Simulation summary

Compound  Case  Method  Remark  Result
B substituting for one Ti atom 0.6 Å beneath the Si/Ti-terminated (131) surface of C54 TiSi₂  lattice parameters a < b < c, B moves off the lattice site on relaxation  rev-vdW-DF2  this method missed its lab check on pure metals; metastable, as a structure with a displaced host atom lies over 1 eV lower  E_form(B_Ti) with respect to BH₃(g) − 3/2 H₂(g) and solid Ti 2.54 eV
one Pt atom filling a monovacancy 2.2 Å beneath the Rh(111) surface  -  BEEF-vdW on rescaled rev-vdW-DF2 geometries  the same calculation in rev-vdW-DF2 missed its lab check on pure metals  formation energy of substitutional Pt on the Rh site (referenced to the elemental solids) 0.02 eV; E_seg (vs. equivalent site 4.3 Å deep, negative when this site is preferred) 0.06 eV
Nb_Si in the topmost plane of tetragonal MoSi₂(112) (Si termination)  -  r2SCAN+rVV10 on rescaled rev-vdW-DF2 geometries  the same calculation in rev-vdW-DF2 missed its lab check on pure metals  formation energy of substitutional Nb on the Si site (referenced to the elemental solids) 1.16 eV; E_seg (vs. equivalent site 4.4 Å deep, negative when this site is preferred) -0.51 eV
one boron atom incorporated on the silicon sublattice of NiSi at 4.9 Å below the Ni/Si-terminated (111) face  cell edges b₀ < a₀ < c₀  RPBE on rescaled rev-vdW-DF2 geometries  the same calculation in rev-vdW-DF2 missed its lab check on pure metals  E_form(B_Si) with respect to BH₃(g) − 3/2 H₂(g) and solid Si 0.51 eV
In substituting for one Mo atom 0.7 Å beneath the stepped Mo(321) surface  -  r2SCAN+rVV10 on rescaled rev-vdW-DF2 geometries  the same calculation in rev-vdW-DF2 missed its lab check on pure metals; run without spin, though it may be magnetic  E_form(In_Mo) with respect to InH₃(g) − 3/2 H₂(g) and solid Mo -3.18 eV; E_seg (vs. equivalent site 4.0 Å deep, negative when this site is preferred) -2.02 eV
Ti-doped stepped Ru(101̄5) (one substitutional dopant in the top plane)  -  RPBE on rescaled rev-vdW-DF2 geometries  the same calculation in rev-vdW-DF2 missed its lab check on pure metals  formation energy of substitutional Ti on the Ru site (referenced to the elemental solids) -1.46 eV; E_seg (vs. equivalent site 3.9 Å deep, negative when this site is preferred) -0.29 eV